First-principles data

Compound & Symmetry & Theory & Lattice constant a [Å] & Lattice constant c [Å] & lab value \\
\hline
magnesium bromide & P$\bar{3}$m1, no. 164 & OFR2 & 3.798 & 6.334 & a = 3.822, c = 6.269 Å (hexagonal) \\